Calculated properties

crystal; space group; method; density of states within about 0.2 eV of the Fermi energy [states/eV per atom]; near-E_F spin polarization [%]
BaCaV₂O₆; P4/mmm; PBE; 0.335; 10.04